DFT results

* orthorhombic La2HfSe5 (space group Pnma): HSE06 net spin moment 0.00 Bohr magnetons per atom
* orthorhombic PbVO(P2O7) (space group P2_12_12_1): r2SCAN+U net spin moment 0.00 Bohr magnetons per atom
* monoclinic Sr2NdRuO6 (space group C2/m): r2SCAN+rVV10 (remark: 4f moments left out) net spin moment 0.00 Bohr magnetons per atom
* orthorhombic Cu8Hg3Ge4OsTe8S8 (space group Imm2): r²SCAN net spin moment 0.00 Bohr magnetons per atom
* rhombohedral HgInSbTe (space group R3m): r2SCAN+rVV10 net spin moment 0.00 Bohr magnetons per atom
* orthorhombic Ru63Sn (space group Fmm2): r²SCAN net spin moment 0.00 Bohr magnetons per atom
* ilmenite-type CuVO3 (space group R-3): r2SCAN+rVV10 net spin moment 0.00 Bohr magnetons per atom
* orthorhombic La11In20SbO48 (space group F222): HSE06 net spin moment 0.00 Bohr magnetons per atom
* monoclinic Ba2Sn3O8 (space group C2/m): r²SCAN net spin moment 0.00 Bohr magnetons per atom
* monoclinic YIn7Si8O28 (space group C2): r2SCANh net spin moment 0.00 Bohr magnetons per atom
* tetragonal PdTl2 (space group I4/mcm): r²SCAN net spin moment 0.00 Bohr magnetons per atom
* hexagonal CsKTe2 (space group P-62m): r2SCAN+rVV10 net spin moment 0.00 Bohr magnetons per atom
* monoclinic Ho3Pd7Si4 (space group C2/m): r²SCAN (remark: 4f moments left out) net spin moment 0.00 Bohr magnetons per atom
* MgAgHg (space group I4mm): r²SCAN net spin moment 0.00 Bohr magnetons per atom
* YTh4 (space group Immm): r²SCAN net spin moment 0.00 Bohr magnetons per atom
* B27 titanium monosilicide: r2SCAN+rVV10 net spin moment 0.00 Bohr magnetons per atom
* rhombohedral Mg8Sc15NbO32 (space group R-3m): PBE0 (remark: the magnetic order is undecided) net spin moment 0.04 Bohr magnetons per atom
* cubic PbCu7Sb8F48 (space group Fm-3m): r²SCAN net spin moment 0.00 Bohr magnetons per atom
* tetragonal LaAgTiO4 (space group P4/nmm): r²SCAN net spin moment 0.00 Bohr magnetons per atom
* monoclinic rubidium hexatitanate (space group C2/m): r²SCAN net spin moment 0.00 Bohr magnetons per atom
* hexagonal Zr6PtPb2 (space group P-62m): r2SCAN+rVV10 net spin moment 0.00 Bohr magnetons per atom
* cubic PtBe4Al (space group F-43m): r²SCAN net spin moment 0.00 Bohr magnetons per atom
* Ag8CrSn3Te4S8 (space group Fmm2): r2SCAN+rVV10 net spin moment 0.00 Bohr magnetons per atom
* triclinic Ni7PtSi8 (space group P-1): r²SCAN net spin moment 0.00 Bohr magnetons per atom
* monoclinic Pb27CoSn8Te36 (space group Pm): r2SCAN+rVV10 net spin moment 0.00 Bohr magnetons per atom
* PtCu (space group P4/mmm): r²SCAN net spin moment 0.00 Bohr magnetons per atom
* monoclinic Zn16O15Se (space group Cm): r²SCAN net spin moment 0.00 Bohr magnetons per atom
* triclinic Fe8AuSe15 (space group P1): r²SCAN net spin moment 0.03 Bohr magnetons per atom
* hexagonal CaCu2Al3 (space group P6/mmm): r²SCAN net spin moment 0.00 Bohr magnetons per atom
* 4H-Ge (space group P63/mmc): r²SCAN net spin moment 0.00 Bohr magnetons per atom
* orthorhombic CrNi2B4 (space group Immm): r²SCAN net spin moment 0.00 Bohr magnetons per atom
* tetragonal Mg4OF6 (space group P4_2/nmc): r²SCAN net spin moment 0.00 Bohr magnetons per atom